Computed values

Se3S5 in P1 by PBEsol+D3 (remark: doubtful: it includes the strain energy of another functional's geometry) -> enthalpy of mixing ΔH_mix with respect to pure C2221 selenium and C2221 sulfur 23.50 meV/atom